GFN1-xTB (tight binding) gives B4N2AsP [Pm] an energy of mixing from B2NP and B2NAs in the R3m structure of 22.71 meV/atom.